| crystal | symmetry | functional | result |
|---|---|---|---|
| La8AsSe4S3 | R-3m | r²SCAN+rVV10 | ρλ product along the least favorable axis 29.4 ×10⁻¹⁶ Ω m² |
| KTlRuBr6 | P-31c | r²SCAN+rVV10 | electric field gradient (EFG) Vzz at ruthenium nuclei 0.29 ×10²¹ V/m²; quadrupole asymmetry parameter for ruthenium 0.00; absolute value of eQV_zz/h at the ruthenium nucleus 3.23 MHz; highest Ru NQR frequency 0.970 MHz; electric field gradient (EFG) Vzz at bromine nuclei -30.3 ×10²¹ V/m²; quadrupole asymmetry parameter for bromine 0.57 |